DFT results

Calculations on an O atom (bonded to 1 In, 1 Ga and 1 Zn at 1.83 to 2.13 Å) in a-InGaZnO4 (low density, 5.53 g/cc) (non-defective cell, melt-quench realization 2) with LAK on r2SCAN geometries (remark: such values missed their lab check; a learned potential made the glass) yield a ¹⁷O NMR quadrupolar coupling parameter C_Q of 4.59 MHz.
With a collision-limit estimate on r2SCAN-D4//PBE0-D3(BJ), we obtain for the gas-phase reaction [V(OEt)4]2 → 2 V(OEt)4 (remark: not checked against measurements; a ground state's spin is unsure; at the collision or kT/h limit) a log10 of the upper limit to the high-pressure-limit rate constant (s⁻¹) at 400 °C of 13.1.
Calculations on an S atom (bonded to 3 O and C) of intact adsorbed MeSO3H on amorphous Al2O3 with 7.2 OH groups/nm² (surface concentration Γ = 0.90 nm⁻²) with PBEsol ΔSCF on r2SCAN+rVV10 geometries (remark: not checked against measurements; one small patch, and a learned potential made the glass; the surface is metastable, as it has a lower form; at best metastable, as a reacted form is lower) yield a S 2p3/2 binding energy shift with respect to S bound to 3 O and one C in gaseous methanesulfonic acid of -0.62 eV.
Calculations on the cyclic adsorbate cyclo[C(CH3)CH2CH2CH2CH] on an Ir(111) slab with rev-vdW-DF2 yield a ΔE_ZPE upon adsorption of -0.03 eV, an adsorbate net charge from Bader charge analysis of -0.06 e, a ΔΦ (after minus before adsorption) at one adsorbate per 1.03 nm² of -0.95 eV and a wavenumber of the stiffest harmonic adsorbate mode of 2985 cm⁻¹.